{"compound": "isolated In adatom on Cu(110)", "method": "r2SCAN+rVV10", "remark": "this method missed its lab check on barriers", "adatom migration barrier for hopping in the most favourable direction [eV]": 0.212, "hopping diffusion barrier along the second easiest direction [eV]": 0.717, "activation energy for adatom exchange with a surface atom [eV]": 0.321}
{"compound": "single W adatom on the Ru(0001) surface alloy with 25 at.% Pt in the outermost layer", "method": "GGA-PBEsol", "remark": "not checked against measurements; the added element's arrangement is assumed", "adatom migration barrier for hopping in the most favourable direction [eV]": 1.283}
{"compound": "a single Na adatom on Si(100)-(2×1), with one OH and one H on each dimer, and every OH on the same side of the row", "method": "HSE06//r2SCAN+rVV10", "remark": "the same calculation in r2SCAN+rVV10 missed its lab check on barriers; may depend on the cell and k-mesh", "adatom migration barrier for hopping in the most favourable direction [eV]": 0.406, "hopping diffusion barrier along the second easiest direction [eV]": 0.834}
{"compound": "isolated Au adatom on Al(110)", "method": "RPBE", "remark": "the same calculation in r2SCAN+rVV10 missed its lab check on barriers", "adatom migration barrier for hopping in the most favourable direction [eV]": 0.559, "hopping diffusion barrier along the second easiest direction [eV]": 0.761, "activation energy for adatom exchange with a surface atom [eV]": 0.464}